{"compound": "monoclinic ZrO2(-111) hydroxylated to 4.5 bridged OH groups/nm²", "system": "Br atom (in Br3Zr; bonded to Zr, and to Zr of the surface) of the adsorbed product of the step O-H* + ZrBr4 → O-ZrBr3* + HBr, surface coverage 0.75 nm⁻²", "method": "r2SCAN on r2SCAN+rVV10 geometries", "remark": "the product may have lower forms", "net Bader charge of the bromine atom in the ground state [e]": -0.69, "final-state Bader charge of Br, including the core-hole charge [e]": 0.04, "ΔN_Bader of the adsorbate (core-hole state minus ground state, overestimates charge transfer)": 0.21}